Simulation summary

| Crystal | System | Functional | Remark | Initial-state O 1s core-level binding energy shift relative to the O average in the defect-free film [eV] | Initial-state ΔBE(O 1s) vs. the same atom without the defect [eV] |
|---|---|---|---|---|---|
| low-density amorphous structure of InGaZnO4 at 4.75 grams per cubic centimetre | O atom (bonded to 1 Ga and 2 Zn; 3.83 Å from the defect) at interstitial H (charge -1; as H on metal; nearest metals Ga at 1.6 Å, Ga at 3.3 Å, Zn at 3.5 Å, Zn at 3.5 Å and Ga at 3.6 Å) | r²SCAN | not checked against measurements; a learned potential made the glass; usually not the lowest form at this charge; includes a lasting rearrangement of the glass; without the cell's charged background, about 0.2 eV higher per unit of positive charge; with the core hole its sign may differ | 0.27 | 0.00 |